Simulation summary

DFT-PBEsol run on GaInS₂, isolated sheet (remark: doubtful) finished: ionisation energy = 6.55 eV
hybrid DFT (HSE06) run on MoS₂, isolated sheet, uniaxial strain εxx = +1.5%, x ∥ shortest lattice vector finished: ionisation energy = 6.32 eV